Relaxed structures from a DFT study of an O vacancy near the interface of Hf0.5Zr0.5O2/SiO2 on Si(001)

They can include metastable forms and reference structures, such as a clean host or a free molecule. Learned potentials proposed many of the starting structures, and made any amorphous part.

A periodic cell (H4Hf17O129Si122Zr16), relaxed in r2SCAN:
288
Lattice="10.8885 0 0 0 10.8885 0 1.0861 -0.355 38.0228" pbc="T T T"
O 2.853 2.743 0.139
O 8.318 8.126 0.194
Si 4.033 3.868 0.284
Si 9.462 9.282 0.259
Si 1.593 1.744 0.416
Si 2.008 7.063 0.381
Si 4.106 9.403 0.42
Si 7.205 6.981 0.496
Si 7.512 1.812 0.571
Si 9.184 3.592 0.603
Si 0.244 8.163 1.542
Si 2.829 0.067 1.616
Si 8.487 0.034 1.714
Si 5.675 2.797 1.654
Si 3.033 5.477 1.723
Si 5.636 8.208 1.742
Si 8.313 5.398 1.799
Si 0.104 2.778 1.852
Si 4.272 1.394 2.979
Si 9.787 6.81 3
Si 1.531 9.546 3.001
Si 7.036 9.588 3.047
Si 1.562 4.172 3.072
Si 4.345 6.819 3.131
Si 9.786 1.31 3.195
Si 6.928 4.119 3.162
Si 5.631 0.042 4.386
Si 8.35 2.721 4.444
Si 2.929 2.755 4.381
Si 0.216 5.505 4.444
Si 2.914 8.205 4.39
Si 8.405 8.183 4.373
Si 0.258 -0.035 4.497
Si 5.647 5.483 4.539
Si 1.607 1.389 5.795
Si 6.981 1.379 5.788
Si 4.251 4.098 5.809
Si 9.734 4.108 5.781
Si 1.569 6.862 5.788
Si 7.059 6.854 5.811
Si 9.735 9.515 5.801
Si 4.286 9.559 5.769
Si 8.361 0.013 7.123
Si 0.214 2.746 7.141
Si 5.636 2.746 7.146
Si 2.91 5.489 7.144
Si 5.662 8.208 7.146
Si 2.952 0.035 7.167
Si 8.393 5.467 7.171
Si 0.205 8.176 7.17
Si 4.314 1.397 8.535
Si 9.715 1.379 8.487
Si 1.56 4.133 8.504
Si 6.997 4.101 8.507
Si 4.293 6.828 8.504
Si 9.744 6.825 8.548
Si 1.569 9.546 8.508
Si 7.026 9.565 8.517
Si 11.056 -0.004 9.841
Si 5.692 0.044 9.884
Si 8.345 2.726 9.864
Si 2.955 2.803 9.85
Si 5.647 5.463 9.875
Si 11.096 5.461 9.901
Si 2.949 8.2 9.87
Si 8.366 8.193 9.892
Si 1.562 1.398 11.087
Si 9.678 4.103 11.213
Si 1.585 6.84 11.234
Si 6.986 6.833 11.241
Si 4.349 9.556 11.216
Si 7.023 1.382 11.304
Si 4.317 4.124 11.291
Si 9.705 9.554 11.281
Si 2.966 0.11 12.424
Si 11.059 2.674 12.446
Si 2.964 5.535 12.625
Si 8.331 5.477 12.601
Si 5.674 8.197 12.649
Si 11.109 8.193 12.597
Si 8.327 -0.018 12.708
Si 5.676 2.751 12.685
Si 1.525 4.059 13.726
Si 1.666 9.63 13.767
Si 9.784 1.344 13.942
Si 4.274 1.339 13.961
Si 9.729 6.835 13.951
Si 7.004 4.144 14.069
Si 4.251 6.935 14.076
Si 6.994 9.506 14.165
Si 2.616 2.548 15.098
Si 10.934 5.199 15.091
Si 0.556 0.208 15.185
Si 8.727 2.982 15.209
Si 3.275 8.793 15.242
Si 5.09 10.421 15.263
Si 5.84 5.793 15.366
Si 8.234 7.878 15.466
O 1.562 1.416 15.638
O 9.849 4.093 15.706
O 7.06 6.794 15.788
H 0.848 5.822 16.167
O 3.029 3.378 16.435
O 8.179 2.189 16.533
O 11.194 10.27 16.584
H 5.371 -0.041 16.665
O 2.485 8.671 16.707
O 5.106 5.477 16.787
O 8.907 8.159 16.947
Si 1.279 9.384 17.554
O 6.436 3.562 17.855
O 9.996 5.952 17.949
Si 7.82 2.74 18.012
Si 2.576 3.43 17.989
O 1.042 4.019 18.116
Si 5.316 4.689 18.182
Si 9.77 7.544 18.185
O 11.218 8.266 18.238
O 9.175 3.515 18.514
O 2.651 1.94 18.592
Si 10.455 4.54 18.622
O 3.814 4.25 18.673
O 1.963 10.288 18.709
O 7.407 1.547 18.998
O 5.996 5.559 19.357
Si 2.057 0.789 19.541
O 8.984 7.773 19.614
O 11.442 1.287 19.921
O 6.63 10.098 19.982
O 10.627 4.831 20.199
Si 7.505 0.562 20.262
O 9.104 0.26 20.409
O 2.93 0.611 20.885
Si 6.59 5.17 20.868
Si 10.345 1.045 21.056
Si 9.204 8.038 21.204
Hf 6.003 8.812 21.323
O 5.391 4.174 21.51
O 6.374 6.717 21.513
O 10.425 8.958 21.524
O 7.086 1.225 21.668
O 3.312 5.76 21.719
O 9.973 2.451 21.859
Zr 9.754 4.507 21.87
O 4.149 8.262 21.959
O 7.885 8.645 22.04
O 9.332 6.623 22.057
O 2.922 3.164 22.2
Si 3.985 4.376 22.236
O 1.563 7.666 22.203
O 10.954 0.299 22.365
Si 3.038 7.178 22.424
O 5.404 10.298 22.602
Hf 3.174 1.06 22.79
O 11.316 4.804 23.129
Zr 0.689 9.233 23.132
Zr 7.583 6.644 23.329
O 2.565 9.994 23.294
Hf 6.599 0.861 23.563
O 4.922 1.955 23.612
O 1.591 1.836 23.712
O 3.884 4.6 23.905
O 8.88 4.871 23.935
O 6.484 5.026 23.902
Hf 10.438 1.554 23.979
O 8.425 1.979 24.028
O 3.35 7.202 24.1
O 5.885 7.624 24.092
Hf 1.885 3.837 24.184
Zr 4.439 9.209 24.15
O 11.472 7.843 24.713
Zr 10.432 6.029 24.787
O 8.73 7.45 24.826
O 10.649 10.649 24.794
O 6.253 10.164 24.922
Hf 5.052 5.948 25.048
O 3.713 0.337 25.099
Zr 7.528 3.618 25.081
O 11.008 3.1 25.276
O 1.411 5.484 25.469
O 6.598 1.691 25.578
Zr 4.553 2.218 25.769
O 2.706 3.022 25.92
O 5.6 4.033 26.007
Hf 2.154 7.326 26.057
O 3.713 8.77 26.079
O 6.707 6.29 26.39
O 3.766 6.049 26.571
O 8.636 9.753 26.573
O 9.797 5.992 26.659
Zr 6.834 -0.246 26.807
Hf 8.308 7.588 26.834
Hf 10.537 10.45 26.84
O 1.468 0.799 26.919
O 1.272 9.13 26.924
O 8.015 3.757 26.978
Zr 3.032 10.479 26.96
O 9.94 1.484 27.096
Hf 0.929 2.737 27.184
O 4.724 0.889 27.394
O 6.529 8.801 27.625
Zr 6.502 4.929 27.963
O 1.873 6.864 28.094
O 9.962 7.923 28.102
O 7.297 1.14 28.241
O 10.405 3.928 28.262
O 2.254 3.751 28.374
Hf 8.894 2.508 28.466
O 4.903 3.661 28.522
Zr 3.353 5.473 28.559
O 8.034 6.178 28.615
Hf 9.965 5.865 28.83
O 5.209 6.407 28.927
O 2.777 9.699 28.948
O 10.608 10.34 28.932
Zr 11.712 8.517 29.052
Zr 5.614 1.879 29.272
O 0.901 1.87 29.433
O 7.304 3.466 29.477
Hf 5.779 8.334 29.462
O 5.412 10.468 29.715
O 3.728 1.494 29.955
O 11.071 6.935 30.205
Hf 2.349 2.954 30.273
O 9.252 1.874 30.359
O 2.879 5.094 30.446
O 7.384 8.202 30.459
Hf 3.607 10.356 30.592
Zr 10.886 0.489 30.674
O 9.552 4.675 30.804
O 4.419 8.471 30.974
O 0.91 9.364 30.977
O 5.843 2.508 31.329
Zr 7.92 3.251 31.495
O 1.974 0.863 31.683
O 1.045 3.673 31.732
Si 10.578 4.505 32.032
Si 7.712 8.415 32.026
O 3.499 3.366 32.144
O 7.076 4.963 32.154
Hf 11.166 7.865 32.228
O 2.397 7.216 32.34
O 9.174 7.857 32.292
O 9.883 0.117 32.395
O 7.467 9.966 32.389
Si 4.832 2.6 32.605
Zr 2.515 5.176 32.56
O 7.794 1.713 32.735
O 11.224 5.814 32.709
O 3.218 9.841 32.776
O 6.505 7.612 32.857
Si 8.402 0.253 33.025
O 4.275 1.118 32.994
O 4.734 5.957 33.045
Hf 4.061 7.96 33.038
Si 2.76 0.479 33.077
O 9.755 3.603 33.144
Si 6.382 5.959 33.187
O 5.436 3.333 33.932
O 11.201 8.725 34.015
O 1.932 0.784 34.395
O 2.432 5.222 34.522
O 8.241 0.068 34.646
O 7.193 5.844 34.597
Si 9.982 3.447 34.805
O 3.413 7.639 34.9
O 11.507 2.889 35.144
O 8.788 2.517 35.334
O 9.261 7.477 35.328
O 3.481 2.558 35.411
O 9.642 4.921 35.364
Si 10.755 8.155 35.449
Si 1.955 1.963 35.522
Si 5.108 2.817 35.462
Si 2.444 6.483 35.538
O 6.193 1.591 35.614
Si 8.492 6.069 35.561
Si 7.804 1.257 35.651
O 11.824 7.002 35.831
O 5.436 3.829 36.7
O 10.803 9.247 36.683
O 1.865 1.28 36.99
O 2.879 5.913 36.998
O 7.874 6.005 37.062
O 8.154 0.804 37.151
H 5.84 9.62 37.231
H 10.755 3.659 37.295
O 4.109 7.913 37.965

A periodic cell (H4Hf17O129Si122Zr16, charge +1, net moment 1 μB), relaxed in r2SCAN:
288
Lattice="10.8885 0 0 0 10.8885 0 1.0861 -0.355 38.0228" pbc="T T T"
O 2.85 2.749 0.164
O 8.319 8.131 0.217
Si 9.464 9.284 0.246
Si 4.032 3.871 0.272
Si 1.589 1.746 0.406
Si 2.011 7.061 0.363
Si 4.11 9.407 0.408
Si 7.206 6.98 0.485
Si 7.514 1.814 0.555
Si 9.189 3.597 0.592
Si 0.247 8.163 1.542
Si 2.831 0.069 1.614
Si 8.487 0.038 1.713
Si 5.678 2.798 1.653
Si 3.032 5.479 1.724
Si 5.638 8.21 1.74
Si 8.316 5.397 1.799
Si 0.101 2.781 1.853
Si 4.274 1.396 2.971
Si 9.789 6.811 2.991
Si 1.532 9.549 2.994
Si 7.038 9.589 3.039
Si 1.563 4.173 3.064
Si 4.345 6.823 3.124
Si 9.784 1.312 3.192
Si 6.929 4.12 3.157
Si 5.633 0.045 4.387
Si 8.35 2.724 4.449
Si 2.931 2.755 4.383
Si 0.216 5.505 4.445
Si 2.914 8.208 4.393
Si 8.407 8.183 4.374
Si 0.258 -0.035 4.497
Si 5.646 5.484 4.539
Si 1.606 1.39 5.791
Si 6.982 1.379 5.786
Si 4.252 4.1 5.806
Si 9.735 4.11 5.779
Si 1.57 6.861 5.784
Si 7.058 6.854 5.806
Si 9.736 9.515 5.798
Si 4.288 9.563 5.764
Si 8.362 0.013 7.128
Si 0.215 2.746 7.146
Si 2.91 5.489 7.149
Si 5.662 8.21 7.15
Si 2.952 0.036 7.171
Si 5.637 2.747 7.151
Si 8.392 5.468 7.175
Si 0.205 8.176 7.174
Si 4.313 1.398 8.534
Si 9.715 1.38 8.487
Si 1.561 4.133 8.505
Si 6.998 4.102 8.508
Si 4.295 6.829 8.503
Si 9.743 6.826 8.547
Si 1.57 9.547 8.507
Si 7.026 9.564 8.517
Si 11.056 -0.004 9.848
Si 5.691 0.044 9.891
Si 8.345 2.726 9.873
Si 2.955 2.803 9.858
Si 5.647 5.464 9.883
Si 11.096 5.462 9.906
Si 2.949 8.201 9.876
Si 8.365 8.193 9.899
Si 1.562 1.396 11.089
Si 9.679 4.105 11.215
Si 1.585 6.841 11.235
Si 6.986 6.833 11.244
Si 4.351 9.554 11.218
Si 7.022 1.381 11.308
Si 4.317 4.123 11.295
Si 9.704 9.554 11.283
Si 2.966 0.109 12.437
Si 11.06 2.673 12.457
Si 2.963 5.535 12.632
Si 8.332 5.476 12.613
Si 11.107 8.191 12.605
Si 8.326 -0.02 12.717
Si 5.676 2.752 12.694
Si 5.675 8.197 12.661
Si 1.524 4.063 13.729
Si 1.666 9.625 13.769
Si 9.783 1.34 13.943
Si 4.274 1.338 13.969
Si 9.73 6.834 13.956
Si 7.003 4.143 14.074
Si 4.248 6.937 14.079
Si 6.994 9.507 14.173
Si 2.614 2.553 15.111
Si 10.937 5.2 15.105
Si 0.555 0.203 15.198
Si 8.726 2.976 15.224
Si 3.273 8.794 15.256
Si 5.093 10.426 15.277
Si 5.835 5.791 15.381
Si 8.237 7.877 15.481
O 1.559 1.416 15.63
O 9.851 4.089 15.696
O 7.06 6.792 15.778
H 0.855 5.823 16.176
O 3.022 3.384 16.44
O 8.175 2.183 16.536
O 11.195 10.261 16.585
H 5.38 -0.036 16.675
O 2.481 8.666 16.71
O 5.098 5.48 16.791
O 8.909 8.157 16.951
Si 1.278 9.379 17.569
O 6.435 3.567 17.835
O 9.994 5.947 17.938
Si 7.813 2.739 18.021
Si 2.571 3.429 18.001
O 1.037 4.019 18.114
Si 5.315 4.689 18.192
Si 9.768 7.536 18.197
O 11.217 8.258 18.239
O 9.174 3.513 18.506
O 2.648 1.934 18.584
Si 10.451 4.54 18.632
O 3.813 4.248 18.675
O 1.966 10.288 18.709
O 7.389 1.55 18.998
O 6.002 5.558 19.356
Si 2.059 0.789 19.549
O 8.979 7.765 19.615
O 11.443 1.285 19.92
O 6.628 10.094 19.977
O 10.622 4.84 20.201
Si 7.502 0.558 20.262
O 9.104 0.265 20.387
O 2.937 0.61 20.884
Si 6.597 5.17 20.873
Si 10.339 1.046 21.053
Si 9.204 8.038 21.209
Hf 6.003 8.813 21.329
O 5.393 4.176 21.506
O 6.383 6.719 21.511
O 10.431 8.957 21.508
O 7.092 1.218 21.669
O 3.312 5.758 21.715
O 9.969 2.454 21.848
Zr 9.751 4.507 21.879
O 4.149 8.26 21.953
O 7.889 8.652 22.042
O 9.331 6.625 22.06
O 2.927 3.161 22.197
Si 3.987 4.376 22.235
O 1.563 7.664 22.198
O 10.939 0.297 22.362
Si 3.038 7.176 22.421
O 5.399 10.302 22.601
Hf 3.178 1.06 22.795
O 11.315 4.803 23.126
Zr 0.688 9.231 23.126
Zr 7.584 6.651 23.337
O 2.562 9.993 23.289
Hf 6.6 0.86 23.565
O 4.925 1.958 23.613
O 1.589 1.835 23.705
O 3.885 4.6 23.903
O 8.88 4.873 23.933
O 6.485 5.029 23.899
Hf 10.437 1.552 23.979
O 8.425 1.983 24.025
O 3.35 7.202 24.096
O 5.885 7.627 24.089
Zr 4.436 9.21 24.149
Hf 1.886 3.836 24.181
O 11.473 7.842 24.709
Zr 10.434 6.029 24.788
O 8.733 7.454 24.828
O 10.65 10.648 24.792
O 6.25 10.164 24.922
Hf 5.051 5.949 25.045
O 3.709 0.339 25.091
Zr 7.527 3.619 25.08
O 11.008 3.102 25.272
O 1.412 5.484 25.467
O 6.6 1.691 25.578
Zr 4.554 2.221 25.768
O 2.705 3.021 25.916
O 5.599 4.035 26.004
Hf 2.154 7.327 26.054
O 3.712 8.771 26.076
O 6.708 6.29 26.386
O 3.766 6.05 26.569
O 8.635 9.753 26.571
O 9.798 5.991 26.659
Zr 6.833 -0.247 26.806
Hf 8.307 7.589 26.834
Hf 10.535 10.45 26.837
O 1.466 0.8 26.918
O 1.27 9.13 26.92
O 8.013 3.756 26.978
Zr 3.03 10.481 26.954
O 9.938 1.485 27.092
Hf 0.927 2.738 27.178
O 4.722 0.889 27.391
O 6.53 8.797 27.624
Zr 6.5 4.929 27.96
O 1.869 6.862 28.091
O 9.961 7.922 28.101
O 7.295 1.137 28.241
O 10.403 3.926 28.262
O 2.253 3.749 28.372
Hf 8.891 2.507 28.462
O 4.902 3.658 28.518
Zr 3.351 5.472 28.553
O 8.034 6.176 28.615
Hf 9.964 5.864 28.825
O 5.207 6.405 28.926
O 2.776 9.695 28.941
O 10.607 10.34 28.93
Zr 11.712 8.517 29.046
Zr 5.612 1.877 29.266
O 0.899 1.869 29.435
O 7.301 3.464 29.476
Hf 5.779 8.332 29.458
O 5.407 10.462 29.71
O 3.727 1.491 29.957
O 11.068 6.937 30.206
Hf 2.348 2.952 30.269
O 9.248 1.873 30.359
O 2.877 5.095 30.445
O 7.384 8.202 30.459
Hf 3.603 10.352 30.585
Zr 10.884 0.488 30.669
O 9.549 4.671 30.806
O 4.418 8.468 30.974
O 0.916 9.364 30.973
O 5.845 2.501 31.329
Zr 7.919 3.247 31.488
O 1.974 0.863 31.685
O 1.046 3.673 31.732
Si 10.578 4.504 32.03
Si 7.711 8.417 32.024
O 3.501 3.367 32.142
O 7.078 4.96 32.157
Hf 11.164 7.863 32.214
O 2.396 7.216 32.341
O 9.173 7.862 32.299
O 9.883 0.114 32.396
O 7.462 9.968 32.39
Zr 2.514 5.177 32.548
Si 4.831 2.599 32.599
O 7.797 1.717 32.746
O 11.223 5.814 32.708
O 3.222 9.842 32.779
O 6.505 7.612 32.857
Si 8.403 0.253 33.02
O 4.274 1.124 33.01
O 4.734 5.956 33.045
Hf 4.063 7.96 33.028
Si 2.762 0.479 33.075
O 9.761 3.601 33.148
Si 6.381 5.959 33.182
O 5.436 3.335 33.93
O 11.21 8.719 34.013
O 1.933 0.783 34.397
O 2.427 5.217 34.52
O 8.245 0.065 34.646
O 7.193 5.845 34.598
Si 9.983 3.447 34.801
O 3.416 7.639 34.902
O 11.507 2.89 35.156
O 8.794 2.518 35.349
O 9.265 7.476 35.339
O 3.483 2.558 35.428
O 9.643 4.918 35.371
Si 10.762 8.15 35.439
Si 1.955 1.964 35.514
Si 5.109 2.816 35.451
Si 2.446 6.481 35.525
Si 7.806 1.257 35.64
O 6.196 1.594 35.621
Si 8.494 6.068 35.55
O 11.83 7.006 35.849
O 5.434 3.829 36.699
O 10.802 9.247 36.68
O 1.863 1.283 36.991
O 2.884 5.908 36.992
O 8.149 0.8 37.149
O 7.876 6.005 37.06
H 5.844 9.624 37.222
H 10.775 3.677 37.296
O 4.112 7.916 37.972

A periodic cell (H4Hf17O129Si122Zr16, charge +2), relaxed in r2SCAN:
288
Lattice="10.8885 0 0 0 10.8885 0 1.0861 -0.355 38.0228" pbc="T T T"
O 2.835 2.73 0.1
O 8.302 8.11 0.159
Si 4.016 3.85 0.295
Si 9.444 9.266 0.272
Si 1.583 1.727 0.413
Si 1.989 7.048 0.401
Si 4.08 9.383 0.413
Si 7.193 6.967 0.497
Si 7.496 1.796 0.577
Si 9.161 3.574 0.599
Si 2.807 0.047 1.613
Si 0.22 8.145 1.552
Si 8.461 0.015 1.72
Si 5.652 2.773 1.654
Si 3.012 5.457 1.731
Si 5.612 8.19 1.732
Si 0.084 2.761 1.841
Si 8.293 5.382 1.797
Si 4.244 1.376 2.979
Si 9.759 6.793 3.004
Si 1.505 9.534 3.003
Si 7.005 9.569 3.046
Si 1.533 4.155 3.072
Si 4.324 6.806 3.132
Si 9.761 1.298 3.194
Si 6.902 4.104 3.157
Si 5.6 0.025 4.385
Si 2.899 2.737 4.378
Si 8.321 2.707 4.443
Si 0.186 5.488 4.445
Si 2.886 8.19 4.389
Si 8.373 8.165 4.371
Si 5.62 5.466 4.537
Si 0.228 10.838 4.498
Si 1.575 1.376 5.794
Si 6.945 1.366 5.785
Si 4.218 4.083 5.803
Si 9.7 4.096 5.781
Si 1.536 6.849 5.786
Si 7.027 6.839 5.809
Si 4.253 9.547 5.769
Si 9.7 9.5 5.797
Si 8.324 -0.001 7.115
Si 5.595 2.731 7.145
Si 11.068 2.731 7.136
Si 2.873 5.471 7.136
Si 5.627 8.194 7.141
Si 2.916 0.022 7.168
Si 8.358 5.455 7.172
Si 11.056 8.162 7.169
Si 4.266 1.389 8.541
Si 9.678 1.362 8.476
Si 1.522 4.12 8.5
Si 6.959 4.086 8.501
Si 4.253 6.813 8.489
Si 1.528 9.537 8.505
Si 6.986 9.556 8.51
Si 9.704 6.816 8.551
Si 11.013 -0.011 9.84
Si 8.308 2.706 9.85
Si 5.65 0.032 9.879
Si 2.896 2.787 9.863
Si 11.056 5.444 9.895
Si 5.601 5.45 9.86
Si 2.906 8.181 9.853
Si 8.327 8.196 9.89
Si 1.49 1.392 11.115
Si 9.641 4.075 11.201
Si 1.54 6.83 11.223
Si 6.938 6.828 11.214
Si 4.295 9.543 11.196
Si 6.99 1.367 11.295
Si 4.268 4.117 11.281
Si 9.664 9.56 11.288
Si 2.906 0.081 12.415
Si 10.979 2.658 12.501
Si 8.291 5.464 12.548
Si 2.912 5.525 12.617
Si 5.623 8.19 12.622
Si 11.066 8.184 12.586
Si 8.29 -0.01 12.729
Si 5.635 2.739 12.655
Si 1.479 4.054 13.739
Si 1.603 9.618 13.784
Si 4.242 1.312 13.916
Si 9.678 6.804 13.905
Si 6.965 4.151 14.015
Si 9.685 1.356 14.053
Si 4.198 6.942 14.05
Si 6.946 9.488 14.139
Si 2.594 2.51 15.05
Si 10.889 5.208 15.092
Si 0.507 0.204 15.213
Si 3.249 8.803 15.235
Si 5.06 10.418 15.241
Si 8.631 3.064 15.29
Si 5.798 5.785 15.291
Si 8.175 7.837 15.402
O 1.533 1.405 15.632
O 9.798 4.137 15.775
O 6.999 6.773 15.816
H 0.789 5.869 16.161
O 3.064 3.277 16.415
H 5.335 -0.036 16.645
O 7.963 2.508 16.696
O 5.032 5.357 16.68
O 2.512 8.707 16.743
O 11.202 10.301 16.653
O 8.926 8.12 16.858
Si 1.29 9.384 17.575
Si 2.568 3.305 17.939
O 10.012 5.945 18.015
O 1.037 3.907 18.051
Si 9.777 7.552 18.103
Si 7.777 3.007 18.209
Si 5.146 4.847 18.182
O 11.228 8.24 18.222
O 6.556 4.06 18.356
O 2.694 1.838 18.6
Si 10.546 4.549 18.638
O 3.757 4.151 18.664
O 9.222 3.573 18.754
O 1.922 10.221 18.826
O 7.302 1.787 19.155
O 5.227 6.043 19.301
O 8.94 7.883 19.498
Si 2.092 0.74 19.594
O 0.648 1.361 20.021
O 6.646 10.242 19.973
O 10.917 4.865 20.197
O 9.172 0.368 20.272
Si 7.569 0.673 20.265
Si 5.091 5.827 20.88
O 2.941 0.55 20.973
Si 10.369 1.096 21.061
Si 9.115 7.972 21.085
Hf 5.995 9.036 21.343
O 5.375 4.31 21.444
O 3.601 6.089 21.506
O 6.164 6.881 21.485
O 9.045 6.433 21.741
O 10.335 8.767 21.655
O 7.306 1.152 21.786
O 10.037 2.503 21.916
Zr 10.09 4.564 21.878
O 7.838 8.611 21.986
O 4.16 8.521 22.073
O 1.616 7.725 22.207
O 3.02 3.106 22.313
O 10.847 0.258 22.373
Si 3.112 7.327 22.42
Si 4.487 3.703 22.647
O 5.307 10.543 22.639
Hf 3.221 0.992 22.87
O 11.531 4.953 23.109
Zr 11.534 9.223 23.173
O 5.145 2.324 23.279
Zr 7.6 6.702 23.294
O 2.525 10.02 23.49
Hf 6.64 0.942 23.631
O 1.59 1.825 23.722
O 8.977 4.87 23.848
O 6.532 5.072 23.817
O 3.977 4.644 23.905
Hf 10.47 1.552 24.007
O 8.457 2.004 24.122
O 3.404 7.232 24.087
O 5.94 7.694 24.114
Hf 1.988 3.823 24.187
Zr 4.508 9.292 24.182
O 11.47 7.793 24.716
O 8.769 7.393 24.791
O 10.659 10.637 24.802
Zr 10.476 5.955 24.877
O 6.424 10.184 24.875
O 3.964 0.547 25.031
Zr 7.581 3.673 25.06
Hf 5.105 6.02 25.054
O 11.057 3.201 25.244
O 1.488 5.489 25.518
O 6.512 1.8 25.559
O 2.783 3.053 25.907
O 5.664 4.147 25.965
Hf 2.188 7.364 26.016
O 3.751 8.835 26.052
Zr 4.646 2.367 26.252
O 6.769 6.286 26.372
O 3.821 6.121 26.567
O 8.685 9.709 26.596
O 9.814 5.982 26.707
Hf 10.559 10.48 26.849
Zr 6.848 10.582 26.823
O 1.534 0.843 26.86
Hf 8.349 7.573 26.851
O 1.283 9.149 26.901
O 8.067 3.744 26.952
Zr 3.053 10.488 26.972
O 10.01 1.53 27.051
Hf 0.975 2.777 27.185
O 4.847 0.64 27.476
O 6.542 8.761 27.64
Zr 6.54 4.871 27.942
O 1.895 6.923 28.069
O 7.42 1.064 28.22
O 5.081 3.233 28.189
O 9.955 7.899 28.163
O 2.38 3.745 28.347
O 10.462 3.944 28.268
Hf 8.949 2.502 28.474
Zr 3.284 5.558 28.56
O 8.025 6.151 28.607
Hf 9.962 5.855 28.907
O 5.226 6.275 28.917
O 2.808 9.725 28.91
O 10.635 10.361 28.922
Zr 11.709 8.53 29.064
Zr 5.749 1.668 29.388
O 0.965 1.88 29.386
O 7.344 3.437 29.469
Hf 5.796 8.242 29.484
O 5.502 10.422 29.828
O 3.792 1.456 29.934
O 11.147 6.914 30.198
O 9.32 1.889 30.348
Hf 2.411 2.932 30.279
O 2.961 5.056 30.429
O 7.391 8.123 30.47
Hf 3.626 10.323 30.603
Zr 10.935 0.503 30.686
O 9.58 4.697 30.794
O 4.389 8.405 30.912
O 0.944 9.363 30.968
O 5.863 2.524 31.329
Zr 7.956 3.267 31.521
O 2.023 0.859 31.656
O 1.071 3.673 31.686
Si 10.61 4.501 32.027
Si 7.747 8.376 32.034
O 3.514 3.335 32.148
O 7.088 4.968 32.131
O 2.424 7.199 32.346
O 9.214 7.815 32.257
Hf 11.209 7.86 32.264
O 7.525 9.937 32.35
O 9.919 0.117 32.373
Si 4.858 2.591 32.623
Zr 2.549 5.16 32.588
O 7.815 1.679 32.67
O 11.26 5.803 32.707
O 3.248 9.826 32.739
O 6.521 7.601 32.864
Si 8.433 0.232 33.014
O 4.319 1.09 32.965
O 4.749 5.943 33.032
Si 2.799 0.47 33.072
O 9.766 3.592 33.109
Hf 4.082 7.939 33.073
Si 6.398 5.941 33.196
O 5.459 3.331 33.933
O 11.197 8.737 34.015
O 1.949 0.765 34.368
O 2.459 5.209 34.521
O 8.249 0.057 34.62
O 7.209 5.814 34.588
Si 9.994 3.429 34.798
O 3.426 7.615 34.894
O 11.523 2.87 35.095
O 8.786 2.498 35.277
O 9.657 4.909 35.328
O 9.263 7.462 35.294
O 3.492 2.538 35.365
Si 1.966 1.943 35.513
Si 5.118 2.803 35.474
Si 10.747 8.153 35.459
Si 7.81 1.241 35.645
O 6.2 1.571 35.583
Si 8.506 6.052 35.565
Si 2.444 6.466 35.559
O 11.823 6.988 35.779
O 5.437 3.815 36.701
O 10.805 9.232 36.685
O 1.865 1.261 36.967
O 2.858 5.893 37.006
O 8.169 0.796 37.133
O 7.882 5.98 37.05
H 5.807 9.599 37.217
H 10.708 3.62 37.273
O 4.08 7.894 37.949
